Computed values

tetragonal ordered Ga0.5Al0.5P (I-42d, no. 122), +3% biaxial strain in the (001) plane, other dimensions held by MACE-MPA-0 (machine-learned potential) => strain-induced change in total energy 21.53 meV/atom, half-trace of the in-plane stress tensor (compression negative) 5.243 GPa
orthorhombic indium monochloride (InCl) (Cmcm, no. 63), +1.5% biaxial strain in the (001) plane by DFT-r2SCAN => strain-induced change in total energy 0.625 meV/atom, half-trace of the in-plane stress tensor (compression negative) 0.218 GPa
monoclinic Rb2CaThO4 (P2/m, no. 10), +1.2% biaxial strain in the (010) plane by DFT-r2SCAN => strain-induced change in total energy 2.309 meV/atom, half-trace of the in-plane stress tensor (compression negative) 1.639 GPa
CuCd2GaSe4 (I-4), -1.2% biaxial strain in the (110) plane by DFT-r2SCAN => strain-induced change in total energy 2.153 meV/atom, half-trace of the in-plane stress tensor (compression negative) -1.154 GPa
rhombohedral AlBAs2 (R3m, no. 160), +2% biaxial strain in the (0001) plane by vdW-DF-cx => strain-induced change in total energy 8.132 meV/atom, half-trace of the in-plane stress tensor (compression negative) 3.429 GPa
orthorhombic ordered Ga0.75Al0.25P0.5As0.5 (Fmm2, no. 42), +5.4% shear strain between [010] and [001] by TM => strain-induced change in total energy 11.30 meV/atom, stress in shear 3.199 GPa
orthorhombic CsAlSeS (Ama2, no. 40), -0.5% uniaxial strain along [001] by MS2 => strain-induced change in total energy 0.086 meV/atom, uniaxial stress (+ tensile, − compressive) -0.053 GPa
zinc-blende cadmium(II) telluride, -1% biaxial strain in the (110) plane by bond-order (force field) => strain-induced change in total energy 1.378 meV/atom, half-trace of the in-plane stress tensor (compression negative) -0.648 GPa
rhombohedral ordered Cd0.2Zn0.8S0.6Te0.4 (R3m, no. 160), +0.75% biaxial strain in the (11-20) plane by PET-OMAD-S (machine-learned potential) => strain-induced change in total energy 0.833 meV/atom, half-trace of the in-plane stress tensor (compression negative) 0.754 GPa
tetragonal niobium monoarsenide (NbAs) (I4_1md, no. 109), +2.4% biaxial strain in the (100) plane by rev-vdW-DF2 => strain-induced change in total energy 14.46 meV/atom, half-trace of the in-plane stress tensor (compression negative) 5.341 GPa
trigonal Ga6P2AsSb3 (P3m1, no. 156), +3.6% uniaxial strain along [0001] by r2SCAN+SOC => strain-induced change in total energy 11.88 meV/atom, uniaxial stress (+ tensile, − compressive) 4.201 GPa
orthorhombic LiGaSeS (I2_12_12_1, no. 24), -1.5% biaxial strain in the (001) plane by DFT-PBEsol => strain-induced change in total energy 1.257 meV/atom, half-trace of the in-plane stress tensor (compression negative) -0.646 GPa
hexagonal calcium monotelluride (CaTe) (P6_3/mmc, no. 194), +1.5% uniaxial strain along [1-100], other dimensions held by DFT-r2SCAN => strain-induced change in total energy 1.470 meV/atom, uniaxial stress (+ tensile, − compressive) 0.996 GPa
monoclinic SnPbGe3Si3 (Pm, no. 6), -0.8% biaxial strain in the (001) plane by WC => strain-induced change in total energy 1.478 meV/atom, half-trace of the in-plane stress tensor (compression negative) -1.140 GPa
orthorhombic ordered Rb0.5Li0.5Br (Immm, no. 71), -0.75% uniaxial strain along [100] by DFT-r2SCAN => strain-induced change in total energy 0.132 meV/atom, uniaxial stress (+ tensile, − compressive) -0.179 GPa
FeNi2Te4 (C2/m), +3% biaxial strain in the (001) plane, other dimensions held by CHGNet 0.3.0 (machine-learned potential) => strain-induced change in total energy 13.94 meV/atom, half-trace of the in-plane stress tensor (compression negative) 3.155 GPa
rhombohedral La2SeF2Cl2 (R-3m, no. 166), -2.4% uniaxial strain along [1-100] by DFT (LDA) => strain-induced change in total energy 4.504 meV/atom, uniaxial stress (+ tensile, − compressive) -2.835 GPa
Mg2Si (Fm-3m), +2% uniaxial strain along [111] by PET-OMat-S (machine-learned potential) => strain-induced change in total energy 2.758 meV/atom, uniaxial stress (+ tensile, − compressive) 1.964 GPa
trigonal GaAlBAs3 (P3m1, no. 156), -3% biaxial strain in the (0001) plane by SevenNet-0 (machine-learned potential) => strain-induced change in total energy 14.91 meV/atom, half-trace of the in-plane stress tensor (compression negative) -4.017 GPa
tetragonal AgCuHgSnS4 (I-4, no. 82), +1% biaxial strain in the (100) plane by r2SCAN+D3(BJ) => strain-induced change in total energy 0.714 meV/atom, half-trace of the in-plane stress tensor (compression negative) 0.504 GPa
moganite (silicon(IV) oxide) (C2/c, no. 15), +1% biaxial strain in the (010) plane by r2SCAN+D3(BJ)-ATM => strain-induced change in total energy 0.772 meV/atom, half-trace of the in-plane stress tensor (compression negative) 0.990 GPa
B3N2As (I-4m2), +2.25% uniaxial strain along [110], other dimensions held by SCAN => strain-induced change in total energy 6.253 meV/atom, uniaxial stress (+ tensile, − compressive) 11.27 GPa
B2 RhAl (Pm-3m), -3% biaxial strain in the (110) plane, other dimensions held by CHGNet 0.3.0 (machine-learned potential) => strain-induced change in total energy 31.93 meV/atom, half-trace of the in-plane stress tensor (compression negative) -14.38 GPa
rhombohedral Mg7Se2Te5 (R3m, no. 160), +5.4% shear strain between [11-20] and [0001] by DFT-PBEsol => strain-induced change in total energy 2.967 meV/atom, stress in shear 0.564 GPa
tetragonal Zr2TiCu (P4/mmm, no. 123), +3% biaxial strain in the (100) plane, other dimensions held by SevenNet-0 (machine-learned potential) => strain-induced change in total energy 23.67 meV/atom, half-trace of the in-plane stress tensor (compression negative) 6.212 GPa
rhombohedral zirconium disulphide (ZrS2) (R-3m, no. 166), -1.5% biaxial strain in the (0001) plane by r2SCAN+D3(BJ) => strain-induced change in total energy 5.623 meV/atom, half-trace of the in-plane stress tensor (compression negative) -2.582 GPa
SnGe2 (P-3m1), -1% biaxial strain in the (0001) plane by PET-OMat-S (machine-learned potential) => strain-induced change in total energy 1.970 meV/atom, half-trace of the in-plane stress tensor (compression negative) -1.132 GPa
layered hexagonal MgMoN2, +2.25% shear strain between [0001] and [11-20] by DFT-r2SCAN => strain-induced change in total energy 2.760 meV/atom, stress in shear 4.072 GPa
wurtzite boron nitride, -2.4% uniaxial strain along [11-20] by DFT-r2SCAN => strain-induced change in total energy 10.94 meV/atom, uniaxial stress (+ tensile, − compressive) -24.66 GPa
stannite-type Cu2CdSnTe4, +1.6% uniaxial strain along [001] by MACE-MPA-0 (machine-learned potential) => strain-induced change in total energy 0.653 meV/atom, uniaxial stress (+ tensile, − compressive) 0.427 GPa
rhombohedral In7P6Sb (R3m, no. 160), +4.5% shear strain between [1-100] and [11-20] by PET-OMAD-S (machine-learned potential) => strain-induced change in total energy 4.671 meV/atom, stress in shear 1.260 GPa
orthorhombic ordered Hg0.25Cd0.75O (Pmmm, no. 47), +3% uniaxial strain along [010] by BEEF-vdW => strain-induced change in total energy 3.199 meV/atom, uniaxial stress (+ tensile, − compressive) 2.426 GPa